## In at the Cu(111)/TaN(0001) coincidence interface with Ta-terminated WC-type TaN, one solute atom per 0.66 nm², matched at 4:3 surface cells, rotated by 30°, TaN strained by -0.6% and -0.6%
r2SCAN results
remark: not checked against measurements; an idealized interface, with no sites tried inside the TaN; the host has moments that may be an artifact; the conductor would break within itself first
E_seg^FS, solute from a bulk substitutional site in Cu to the Cu fracture surface (negative = binding): -1.24 eV

## α-cristobalite SiO2(101) with 4.9 single silanols per nm², surface O atom (bonded to Si, and to B of the adsorbate; 0.3 Å below the adsorbate-free surface's top heavy atom) beside the adsorbed product of the step B-O-H* + Hf(NMe2)4 → B-O-Hf(NMe2)3* + HNMe2 (earlier: BCl3 binds at O-H and loses Cl as HCl, then H2O replaces the grafted group's Cl with OH, releasing HCl (twice)), coverage 0.61 per nm²
r²SCAN ΔSCF on r²SCAN+rVV10 geometries results
remark: its lab check passed, but had no case like this; the product may have lower forms
O 1s core ionization energy (relative to the vacuum level of the surface with no adsorbate, calibrated using one experimental peak): 537.92 eV
binding energy offset of the oxygen 1s photoemission peak from the substrate's own peak: -0.06 eV
initial-state contribution to the substrate-referenced oxygen 1s binding-energy shift: -0.09 eV
final-state contribution to the O 1s core-level shift relative to the substrate peak: 0.03 eV